{"compound": "CuAl2", "space_group": "I4/mcm", "system": "Mo migration by the vacancy mechanism, on Al's site, paired with a vacancy of Al", "method": "optB86b-vdW on r2SCAN geometries", "remark": "not checked against measurements; activation energies built on it missed their lab check", "migration energy in the (110) plane [eV]": 1.21, "upper-bound activation energy for migration in three dimensions [eV]": 2.62, "E_saddle,max (solute hops) − E_min (solute–vacancy pair) [eV]": 1.21}
{"compound": "the Si vacancy on Mo/Si-terminated A15 Mo3Si(100)", "system": "ideal cut, lowest-energy termination", "method": "DFT (PBEsol)", "remark": "the same calculation in r2SCAN missed its lab check on pure metals' adatoms; a lower path may exist", "activation barrier for surface hopping along the faster of two axes at right angles [eV]": 2.70, "activation energy of diffusion, formation plus migration (along the faster of two perpendicular surface axes, stoichiometric crystal at 300 °C) [eV]": 5.63, "barrier height for defect migration along the slower of two perpendicular surface axes [eV]": 4.18, "activation energy of diffusion, formation plus migration (along the slower of two perpendicular surface axes, stoichiometric crystal at 300 °C) [eV]": 7.12}
{"compound": "orthorhombic NiSi", "space_group": "Pnma", "system": "substitutional Ni on the Si sublattice paired with a single Si vacancy", "method": "r2SCAN meta-GGA", "remark": "this method missed its lab check on diffusion in compounds; its lowest form is Ni vacancy plus 2 × Ni on Si's site; a lower path may exist; uses lower magnetic states in which it wasn't relaxed", "migration barrier along the a axis [eV]": 1.45, "diffusion activation energy Q along the a axis, defect formation plus migration, stoichiometric composition at 300 °C [eV]": 4.75, "migration barrier along the a axis relative to the lowest metastable state on the path [eV]": 1.32, "energy of the saddle point for a-axis diffusion above the unreconstructed defect configuration [eV]": 1.38, "c-axis migration barrier [eV]": 1.56, "Q∥c (formation plus migration), stoichiometric crystal at 300 °C [eV]": 4.86}
{"compound": "hexagonal Ru", "space_group": "P6_3/mmc", "system": "vacancy-mediated migration of titanium, substitutional on the Ru site, paired with V_Ru", "method": "RPBE on r2SCAN geometries", "remark": "not checked against measurements", "migration barrier in all three dimensions [eV]": 2.11, "E_saddle,max (solute hops) − E_min (solute–vacancy pair) [eV]": 0.65, "solute–vacancy binding energy (positive = attractive) [eV]": 0.10}
{"compound": "sapphire (Al2O3)", "system": "migration of the Be_{Al}–v_{Al} pair, path: the lowest for long-range travel within one plane, charge -4", "method": "HSE06 hybrid DFT", "remark": "the pair may not be bound; not checked against measurements", "Em [eV]": 2.08}
{"compound": "W", "system": "boron interstitial migration, path: the lowest for long-range travel", "method": "r2SCAN meta-GGA", "Em [eV]": 1.73}
{"compound": "cubic ZrN", "space_group": "Fm-3m", "system": "tin interstitial migration", "method": "r2SCAN meta-GGA", "remark": "not checked against measurements", "migration barrier in all three dimensions [eV]": 3.00, "E_sol of Sn at the highest saddle point (μ_Sn = E_bulk) [eV]": 15.28, "E_int − E_min, with E_int for the true interstitial and E_min for the lowest-energy form, on a host site [eV]": 2.60, "migration barrier for purely interstitial diffusion, without occupying a host lattice site [eV]": 0.41}
{"compound": "hexagonal Zr4Al3", "space_group": "P6/mmm", "system": "substitutional Zr on the Al sublattice paired with a single Al vacancy", "method": "DFT (PBEsol)", "remark": "the same calculation in r2SCAN missed its lab check on diffusion in compounds", "Em in the basal plane [eV]": 2.02, "basal-plane diffusion activation energy Q, E_f + Em, stoichiometric composition at 300 °C [eV]": 4.57, "Em (⊥ c) from the lowest metastable minimum on the path [eV]": 1.16}
{"compound": "cubic Y2O3", "system": "chlorine interstitial migration, path: the lowest for long-range travel, charge -1", "method": "HSE06 hybrid DFT", "remark": "not checked against measurements", "Em [eV]": 1.94}
{"compound": "GaP", "system": "carbon interstitial migration, path: the lowest for long-range travel, charge 0", "method": "DFT (PBEsol)", "remark": "not checked against measurements", "Em [eV]": 0.80, "migration volume ΔVm = ∂Em/∂P [Å3]": -0.7, "strain derivative of the migration barrier for biaxial strain in the (001) plane (tensile positive), minimum over orientations [meV/%]": -117, "dE_m/dε for in-plane biaxial strain, (001) plane (ε > 0 in tension, max. over orientations) [meV/%]": 86, "min. dE_m/dε over orientations (uniaxial stress ∥ [110], tensile ε > 0) [meV/%]": -75, "(∂Em/∂ε)_max over orientations, uniaxial stress along [110], tension positive [meV/%]": 72}
{"compound": "Ta", "space_group": "Im-3m", "system": "Ag migration by the vacancy mechanism, on Ta's site, paired with a vacancy of Ta", "method": "r2SCAN meta-GGA", "remark": "not checked against measurements", "migration barrier in all three dimensions [eV]": 1.17, "E_saddle,max (solute hops) − E_min (solute–vacancy pair) [eV]": 1.17, "solute–vacancy binding energy (positive = attractive) [eV]": 0.30}
{"compound": "orthorhombic HfSi2", "space_group": "Cmcm", "system": "paired Hf and Si vacancies", "method": "r2SCAN meta-GGA", "remark": "this method missed its lab check on diffusion in compounds; a lower path may exist", "migration barrier along the a axis [eV]": 2.42, "diffusion activation energy Q along the a axis, defect formation plus migration, stoichiometric composition at 300 °C [eV]": 4.04, "c-axis migration barrier [eV]": 2.26, "Q∥c (formation plus migration), stoichiometric crystal at 300 °C [eV]": 3.88}
{"compound": "4H-SiC", "space_group": "P63mc", "system": "S migration by the vacancy mechanism, path: the lowest for long-range travel within one plane, on Si's site, paired with a vacancy of Si, charge -2", "method": "HSE06 hybrid DFT", "remark": "not checked against measurements", "Em [eV]": 4.66}
{"compound": "tetragonal WSi2", "space_group": "I4/mmm", "system": "silver interstitial migration", "method": "r2SCAN meta-GGA", "remark": "not checked against measurements", "migration energy in the (001) plane [eV]": 2.73, "upper-bound activation energy for migration in three dimensions [eV]": 3.38}
{"compound": "cubic Nb", "space_group": "Im-3m", "system": "vacancy-mediated migration of aluminum, substitutional on the Nb site, paired with V_Nb", "method": "r2SCAN meta-GGA", "remark": "not checked against measurements", "migration barrier in all three dimensions [eV]": 0.94, "E_saddle,max (solute hops) − E_min (solute–vacancy pair) [eV]": 0.94, "solute–vacancy binding energy (positive = attractive) [eV]": 0.31}
{"compound": "the Al adatom on Al/Ru-terminated Os2Al3-type Ru2Al3(110)", "system": "ideal cut", "method": "DFT (PBEsol)", "remark": "the same calculation in r2SCAN missed its lab check on pure metals' adatoms; a lower path may exist; this ideal face wouldn't be stable in equilibrium; uses lower magnetic states in which it wasn't relaxed", "Em (⊥ [-110]) [eV]": 2.45}
{"compound": "cubic TiC", "space_group": "Fm-3m", "system": "vacancy-mediated migration of ruthenium, substitutional on the Ti site, paired with V_Ti", "method": "PBEsol on r2SCAN geometries", "remark": "not checked against measurements; an upper bound; a lower path may be missing; activation energies built on it missed their lab check", "migration barrier in all three dimensions [eV]": 5.46, "E_saddle,max (solute hops) − E_min (solute–vacancy pair) [eV]": 5.35}
{"compound": "Y adatom on Al/Y-terminated D019 Al3Y(10-10)", "system": "most stable termination, unreconstructed", "method": "DFT (PBEsol)", "remark": "the same calculation in r2SCAN missed its lab check on pure metals' adatoms", "migration barrier parallel to [001] [eV]": 1.97, "E_f + Em, diffusion ∥ [001], stoichiometric, 300 °C [eV]": 3.38}
{"compound": "diffusion of the Si vacancy along the coincidence interface of tetragonal MoSi2(110) with N-terminated WC-type TaN(0001)", "system": "4:9 lattice match, 0.1° rotation, strains of 2.8% and 2.5% in TaN", "method": "r2SCAN meta-GGA", "remark": "this method missed its lab check; an idealized interface", "Em along [-111] [eV]": 1.44, "activation energy for in-plane migration normal to [-111] [eV]": 1.44, "lowest-direction migration energy relative to bulk [eV]": 0.87, "migration barrier in the easiest direction minus the bulk's, plus the segregation energy [eV]": -0.77}
{"compound": "diffusion of the Al vacancy along the coincidence interface of Al3Sc(111) with Ti(0001)", "system": "coincidence lattice with 1:4 surface cells, θ = 0°, ε(Ti) = -1.6%, -1.6%", "method": "RPBE", "remark": "the same calculation in r2SCAN missed its lab check; an idealized interface", "Em along [10-1] [eV]": 0.98, "Em along [-12-1] [eV]": 0.98, "lowest-direction migration energy relative to bulk [eV]": 0.08, "migration barrier in the easiest direction minus the bulk's, plus the segregation energy [eV]": 0.35}
{"compound": "Ti", "space_group": "P63/mmc", "system": "Mo migration by the vacancy mechanism, on Ti's site, paired with a vacancy of Ti", "method": "PBEsol on r2SCAN geometries", "remark": "not checked against measurements; a lower path may be missing", "migration barrier in all three dimensions [eV]": 0.36, "E_saddle,max (solute hops) − E_min (solute–vacancy pair) [eV]": 0.38}
{"compound": "hexagonal WC", "space_group": "P-6m2", "system": "vacancy-mediated migration of ruthenium, substitutional on the W site, paired with V_W", "method": "optB86b-vdW on r2SCAN geometries", "remark": "not checked against measurements; activation energies built on it missed their lab check", "migration energy in the (001) plane [eV]": 4.17, "upper-bound activation energy for migration in three dimensions [eV]": 4.19, "E_saddle,max (solute hops) − E_min (solute–vacancy pair) [eV]": 4.17}
{"compound": "cubic TiN", "space_group": "Fm-3m", "system": "vacancy-mediated migration of copper, substitutional on the N site, paired with V_N", "method": "optB86b-vdW on r2SCAN geometries", "remark": "not checked against measurements; activation energies built on it missed their lab check", "migration barrier in all three dimensions [eV]": 2.86, "E_saddle,max (solute hops) − E_min (solute–vacancy pair) [eV]": 1.97}
{"compound": "Si", "system": "nitrogen interstitial migration, path: the lowest for long-range travel, charge -1", "method": "HSE06 hybrid DFT", "Em [eV]": 0.45}